First-principles data

- ScSi2TaO8 [I-4m2], -0.75% biaxial strain in the (110) plane: GGA-PBEsol lattice strain perpendicular to the (110) planes 0.829 %
- tetragonal BiScO₂Te [I4mm], (110) in-plane biaxial strain of -1%: GGA-PBEsol lattice strain perpendicular to the (110) planes 0.544 %
- tetragonal Nb₅Ge₃ [I4/mcm], (110) in-plane biaxial strain of -4.5%: GGA-PBE lattice strain perpendicular to the (110) planes 3.647 %
- tetragonal SnHf₂SiO₈ [I-4m2], (110) in-plane biaxial strain of -4.5%: r²SCAN lattice strain perpendicular to the (110) planes 5.485 %
- tetragonal CoMn [P4/mmm], (110) in-plane biaxial strain of -2%: GGA-PBEsol lattice strain perpendicular to the (110) planes 1.998 %
- tetragonal RhTi, (110) in-plane biaxial strain of -2%: GGA-PBE lattice strain perpendicular to the (110) planes 2.560 %
- chalcopyrite InCuSe₂, (110) in-plane biaxial strain of +1%: GGA-PBE lattice strain perpendicular to the (110) planes -0.816 %
- tetragonal RhLaGe₃ [I4mm], (110) in-plane biaxial strain of -2.4%: r²SCAN lattice strain perpendicular to the (110) planes 2.227 %